Simulation summary

DFT-HSE06 run on TiTaPtAl3 [Amm2, No. 38] finished: E_f = -0.64 eV atom⁻¹
DFT-PBEsol run on Ti3ZnN [P63/mmc, No. 194] finished: E_f = -0.91 eV atom⁻¹